{"compound": "Co25Al4", "space_group": "I-43m", "method": "DFT (r2SCAN)", "Al local moment [Bohr magnetons]": -0.06}
{"compound": "Sc3ZnC", "space_group": "Pm-3m", "method": "DFT (r2SCAN)", "⟨q_Bader⟩(Sc) [e]": 1.53, "⟨q_Bader⟩(Zn) [e]": -2.16, "⟨q_Bader⟩(C) [e]": -2.41}
{"compound": "C18H24Au2Cl2N8P2", "space_group": "P-1", "method": "r²SCAN+rVV10", "avg. Bader vol. (Au) [Å^3]": 30.2, "avg. Bader vol. (C) [Å^3]": 10.3, "avg. Bader vol. (P) [Å^3]": 8.9, "avg. Bader vol. (N) [Å^3]": 14.3, "avg. Bader vol. (H) [Å^3]": 6.1, "avg. Bader vol. (Cl) [Å^3]": 31.9}
{"compound": "TiPd5In2", "space_group": "I4/mmm", "method": "DFT (r2SCAN)", "N_3d(EF) of Ti in states/(eV·Ti atom)": 0.51, "N_4d(EF) of Pd in states/(eV·Pd atom)": 0.13, "N_5s(EF) of In in states/(eV·In atom)": 0.031, "N_5p(EF) of In in states/(eV·In atom)": 0.27}
{"compound": "SrMgPt", "space_group": "P4/nmm", "method": "DFT (r2SCAN)", "density of states at the Fermi level [per eV per atom]": 0.31}
{"compound": "InSe2", "space_group": "C2/m", "method": "r²SCAN+rVV10", "conduction-band mass along the layers [m0]": 0.20, "conduction-band density-of-states effective mass [m0]": 0.21, "conduction-band effective DOS at 300 K [per cm³]": 2.4e+18, "energy separation to the next conduction band [eV]": 1.58, "effective mass of holes [m0]": 0.54, "in-plane mh* [m0]": 0.43}
{"compound": "PbPuV2O8", "space_group": "C2/m", "method": "DFT (r2SCAN)", "convex hull distance ΔE_hull [meV/atom]": 27, "crystal binding energy relative to isolated atoms [eV/atom]": 5.77, "density ρ [g cm⁻³]": 5.77, "DFT+SOC formation energy [eV/atom]": -2.581}
{"compound": "MnGa2S4", "space_group": "P-42m", "method": "DFT (r2SCAN)", "electron effective mass m* [m0]": 0.33}
{"compound": "Sn3Sb2Te", "space_group": "Fddd", "method": "r²SCAN+rVV10", "product of resistivity and electron mean free path along the least favourable axis [×10⁻¹⁶ Ω m²]": 12.1}
{"compound": "CaCrGe2O6", "space_group": "P21/c", "method": "r²SCAN+U", "shortest Ge–O distance [Å]": 1.71, "shortest Cr–O distance [Å]": 2.01, "shortest Ca–O distance [Å]": 2.34}
{"compound": "Sr3Mg2Ag4", "space_group": "C2/m", "method": "DFT (r2SCAN)", "reflectance (λ = 450 nm) [%]": 72, "reflectance (λ = 550 nm) [%]": 75, "reflectance (λ = 633 nm) [%]": 74, "reflectance (λ = 650 nm) [%]": 74}
{"compound": "Ag3Sn2Si3P6", "space_group": "I-43m", "method": "DFT (r2SCAN)", "electron effective mass m* [m0]": 0.33}
{"compound": "SrCu4Zn8", "space_group": "I4/mmm", "method": "DFT (r2SCAN)", "interband contribution to ε2 at 0.5 eV": 144, "interband contribution to ε2 at 0.75 eV": 84, "interband contribution to ε2 at 1 eV": 49, "interband contribution to ε2 at 1.25 eV": 29, "interband contribution to ε2 at 1.5 eV": 20, "interband contribution to ε2 at 2 eV": 13}
{"compound": "BaGaSn3", "space_group": "I4mm", "method": "DFT (r2SCAN)", "unscreened Drude plasma energy [eV]": 5.72, "lowest principal unscreened plasma frequency [eV]": 1.63, "ħω of the lowest plasmon [eV]": 11.70, "fraction of incident sunlight absorbed by an opaque specimen [%]": 36, "visible light transmittance of a 10 nm film [%]": 18, "hyperbolic bandwidth [eV]": 0.53}
{"compound": "Zr3IrGa5", "space_group": "P-62m", "method": "DFT (r2SCAN)", "interband contribution to ε2 at 3 eV": 19, "interband contribution to ε2 at 5 eV": 12}
{"compound": "Y2Au4Ga3Al", "space_group": "P-4m2", "method": "DFT (r2SCAN)", "bulk modulus K [GPa]": 112}
{"compound": "LiBaBiSe3", "space_group": "P21/m", "method": "r²SCAN+rVV10", "ΔHf [eV/atom]": -1.34}
{"compound": "C10H16BrCuN4S2", "space_group": "C2/c", "method": "hybrid DFT (HSE06)", "theoretical VBM–CBM gap [eV]": 4.22}
{"compound": "PtP2O7", "space_group": "P21/c", "method": "DFT (r2SCAN)", "C11 [GPa]": 116, "C12 [GPa]": 58.4, "C13 [GPa]": 72.3, "C22 [GPa]": 127, "C23 [GPa]": 87.3, "C33 [GPa]": 166}
{"compound": "YMg2Rh", "space_group": "Cmcm", "method": "DFT (r2SCAN)", "ΔHf [eV/atom]": -0.48}
{"compound": "NbAuAl", "space_group": "I4mm", "method": "DFT (r2SCAN)", "ΔHf [eV/atom]": -0.33}
{"compound": "Ca3NiCu", "space_group": "P21/m", "method": "DFT (r2SCAN)", "ΔHf [eV/atom]": -0.04}
{"compound": "tetragonal Ca3Mn2Ge3O12 garnet", "method": "r²SCAN+U", "shortest Ge–O distance [Å]": 1.74, "shortest Mn–O distance [Å]": 1.92, "shortest Ca–O distance [Å]": 2.34}
{"compound": "Ba2Pd3Ag", "space_group": "R-3m", "method": "DFT (r2SCAN)", "abs(CQ) for Pd [MHz]": 195, "highest nuclear quadrupole resonance frequency of palladium [MHz]": 57.0, "zz component of the Ag electric-field-gradient tensor in its principal axis system [×10²¹ V/m²]": -14.9, "EFG asymmetry parameter η at the Ag site": 0.00}